Computed values

Task: estimate the TASK result for CdSr$_2$O$_3$ (Immm).
Answer: calculated VBM–CBM gap 3.41 eV

Task: estimate the PBEsol result for Tl$_2$PbGe$_2$Te$_4$ (C2/m) (remark: doubtful: the gap is so narrow that the bands may be crossed or inverted).
Answer: calculated VBM–CBM gap 0.07 eV

Q: What does rev-vdW-DF2 give for ZrTiSe$_3$Te (Cm) (-3% biaxial strain in the (100) plane)?
A: The calculated VBM–CBM gap is 0.00 eV.

Q: What does LC-ωPBE give for Mg$_3$Nb$_6$O$_{11}$ (P-3m1)?
A: The calculated VBM–CBM gap is 6.44 eV.

Q: What does optB86b-vdW give for Ag$_2$AlInO$_4$ (P2/m)?
A: The calculated VBM–CBM gap is 0.85 eV.

Task: estimate the LDA result for Pb$_2$Sn$_2$HgS$_5$ (Cm) (+1.5% biaxial strain in the (001) plane).
Answer: calculated VBM–CBM gap 0.41 eV

Task: estimate the MS-B86bl result for Sc3CoCu2Al3 (P-62m).
Answer: calculated VBM–CBM gap 0.00 eV

Q: What does PBE0 give for CdZnHfSe$_4$ (I-4)?
A: The calculated VBM–CBM gap is 3.42 eV.

Measurements on In2O3 (R-3c) find a band gap of 3.0 eV (corundum type, approximate).
Task: estimate the BLYP result for rh-In$_2$O$_3$.
Answer: calculated VBM–CBM gap 0.51 eV

Q: What does HSE06 give for Pb$_2$SnBeTe$_4$ (C2/m)?
A: The calculated VBM–CBM gap is 0.00 eV.

Experiment gives unstrained SrIn2O4 (tunnel structure, Pnma) a band gap of 3.6 eV.
Task: estimate the r2SCAN-L result for SrIn$_2$O$_4$ (Ama2) (-0.75% biaxial strain in the (001) plane).
Answer: calculated VBM–CBM gap 1.47 eV

Q: What does PBE0@PBE give for ZrPtS$_4$ (P2/m) (-1% biaxial strain in the (100) plane)?
A: The calculated VBM–CBM gap is 1.97 eV.

Q: What does HSE06 give for Pb$_4$ZnTe$_5$ (C2/m)?
A: The calculated VBM–CBM gap is 0.34 eV.

In the lab, Kr (solid, Fm-3m) shows a band gap of 11.61 eV.
Q: What does HSE06+D3 give for Kr (P6$_3$/mmc)?
A: The calculated VBM–CBM gap is 8.65 eV.

Q: What does r2SCANh give for Rb$_4$ZnCdGeSn (Cm)?
A: The calculated VBM–CBM gap is 0.87 eV.

Q: What does LDA give for TiMo$_2$CrN$_4$ (P3m1)?
A: The calculated VBM–CBM gap is 0.00 eV.